Simulation summary

With r2SCAN+rVV10, we obtain for the (0001) surface of Cs3Nb2Br9 [P63/mmc] (ending in Cs over 3 Br) a surface energy σ of 0.18 J m-2.
With r2SCAN+rVV10 with HSE06 band edges, we obtain for Mg replacing Bi in bismuth iodide (BiI3) [#162] (remark: further charges may be stable) a charge-state transition level (0/-1) referenced to the VBM of 0.82 eV and a charge-state transition level (0/-1) under the CBM of 2.06 eV.
With HSE06, we obtain for a (110)-oriented surface of Ca4GeSe5 [#79] (top layer CaSe, then CaSe, CaSe and CaSe, from the bulk band edges) an ionization potential (IP) of 4.87 eV.
Calculations on a vacant O site in Lu4Hf3O12 [#2] (2i, frac. coords. 0.17 0.43 0.57, growth conditions minimizing the defect's E_form) with r2SCAN with HSE06 band edges (remark: further charges may be stable) yield a formation energy in the +2 charge state with the Fermi level at the valence band maximum of -6.90 eV, a formation energy in the +1 charge state with the Fermi level at the valence band maximum of -3.10 eV and a formation energy in the 0 charge state with the Fermi level at the valence band maximum of 1.04 eV.
Calculations on the (211) surface of SrGeO3 [Pm-3m] (ending in half a plane of O over SrGeO) with r2SCAN yield a surface energy σ of 1.00 J m-2.
Calculations on a (31-42)-oriented surface of Ba3In(BO3)3 [#148] (top layer Ba (out of Ba3B3O3), then O, a half-occupied layer of O, a half-occupied layer of O, Ba2B3O3 (out of Ba3B3O3) and 3 O, from the bulk band edges) with r2SCAN yield an ionization potential (IP) of 5.31 eV.
With r2SCAN with HSE06 band edges, we obtain for Mn replacing Ga in indium gallium zinc oxide (ZnInGaO4) [#160] (remark: further charges may be stable; Its formation energy is below zero at every Fermi level, so either the crystal takes up this defect in bulk, or a competing phase that would limit it isn't listed) an E_ZPL (electron capture, initial charge +1) of 1.97 eV, a reorganisation energy λ for electron capture by a centre of charge +1 of 0.98 eV, an average phonon energy for electron capture in charge state +1 of 75 meV, a lower bound to the Huang-Rhys S factor for electron capture at a centre in charge state +1 of 13.2, a classical barrier height Eb for radiationless electron capture at defect charge +1 of 0.25 eV and a peak emission energy Eem for electron capture at charge +1 (if radiative) of 0.99 eV.
With r2SCAN, we obtain for a neutral vacant O site in SrGd2O4 [#62] (Wyckoff position 4c at (0.13, 0.25, 0.52), O-rich limit) an unrelaxed formation energy E_f of 7.00 eV and a total magnetic moment change ΔM of 0.0 μB.